First-principles data

compound, system, method, remark, result
α-cristobalite SiO2(101) surface with 4.9 single silanol groups per nm², "band of the Si-O stretch of OH bonded to Si (mixed with the bend of OH bonded to Si; motion of the slab's own bonds; 5 modes per cell) at the reacting site before the step O-H* + Si(nPr)Cl3 → O-SiCl3* + C3H8, computational cell 1.6 nm² in area", GGA-PBEsol, not checked against measurements, infrared band strength per cell for out-of-plane polarisation 300 km/mol
a-InGaZnO4 (6.9 OH/nm²), "band of the bend of OH bonded to Si (one mode per cell) at the reacting site after the step O-Si(SiCl3)Cl2* + H2O → O-Si(SiCl3)Cl(OH)* + HCl (earlier: Si2Cl6 binds at O-H and loses Cl as HCl; SiCl3 = trichlorosilyl), computational cell 1.2 nm² in area", GGA-PBEsol, "not checked against measurements; one small patch, and a learned potential made the glass; another conformer than in r2SCAN+rVV10; the product may have lower forms; rough, from few k-points", per-cell infrared absorption intensity summed over x and y in the surface plane 5.9 km/mol
β-Si3N4(0001) with NH2 and NH coverages of 6.0 and 6.0 nm⁻², "band of the symmetric N-H stretch of weakly hydrogen-bonded NH2 bonded to Si (one mode per cell) at the reacting site after the step N-H* + Ru(EtCp)(dmpd) → N-Ru(EtCp)* + Hdmpd (dmpd = 2,4-dimethylpentadienyl), computational cell 1.5 nm² in area", r2SCAN+rVV10, not checked against measurements; the product may have lower forms, infrared band strength per cell for out-of-plane polarisation 20 km/mol
clean Si(001)-2×1, "band of the antisymmetric Ge-H stretch of GeH2 bonded to Ge (one mode per cell) at the reacting site after the step Ge2H6(g) → Ge2H5* + H* (at neighbouring atoms of two dimers in one row (bare Si and bare Ge)), 2.4 nm² cell", rev-vdW-DF2, not checked against measurements; the product may have lower forms, infrared band strength per cell for out-of-plane polarisation 0.3 km/mol